First-principles data

With PBEsol, we obtain for the band of the Ge-B stretch of BH2 bonded to two Ge (mixed with the skeletal bend at Ge bonded to B, Ge and two Si; the lower in wavenumber of 2 such; one mode per cell) at the reacting site after the step BH3(g) → BH2* + H* (at the two atoms of one dimer (bare Ge and bare Ge)) on clean Si(001)-2×1 (2.4 nm² cell) (remark: not checked against measurements; the product may have lower forms) an out-of-plane IR intensity per cell of 0.0 km/mol.

With r2SCAN+rVV10, we obtain for the reaction Si-CH3 + NH3 → Si-NH2 + CH4 of one molecule with one Si-CH3 bond in hydrogenated amorphous SiCN with 39 atomic percent hydrogen (simulated as Si36N22C28H54) (post-reaction structure, single representative site, starting from Si-C length 1.87 Å, attacked Si coordination 1 N + 3 C, leaving C coordination 3 H + 1 Si, angles at C of 105, 113 and 116 deg to the bond) (remark: the glass is a bond-switching model) a net Bader charge of the silicon atom under attack of 2.97 e and a net atomic charge of the molecule's N from Bader analysis of -1.61 e.

With one-shot HSE06 on r2SCAN+rVV10 orbitals and geometries, we obtain for a vacuum-separated Hf0.5Zr0.5O2 (101) slab containing 4 cation planes and constructed from the tetragonal structure (space group P42/nmc) (Miller indices referred to a 3.6 × 3.6 × 5.2 Å cell, alternating Hf and Zr planes, clean surface) (remark: not checked against measurements) a surface energy (mean of both faces) of 1.18 J m-2, a relative energy with the bulk monoclinic (P21/c) phase set to zero of 540.1 meV per cation and an energy of the parent bulk crystal relative to the bulk monoclinic (P21/c) phase of 125.9 meV per cation.

Calculations on an O atom (neighbours Ga at 1.96 Å (which has 5 O), Zn at 1.97 Å (4 O), In at 2.11 Å (6 O), In at 2.23 Å (6 O)) in non-crystalline InGaZnO4 (melt-quench model no. 2, without defects, 1 eV smearing, energy calibration from the experimental ZnO peak position) with r2SCAN with a full core hole (remark: such values missed their lab check; a learned potential made the glass) yield a leading-edge position of the O K-edge XAS at σ_abs = 0.25 Mb of 532.35 eV, an O K-edge XAS intensity-weighted average energy (IWAE, 528–548 eV) of 538.60 eV, an O K-edge NEXAFS peak position (1st of 2) of 534.5 eV and an O K-edge XAS peak position (peak 2 of 2) of 538.8 eV.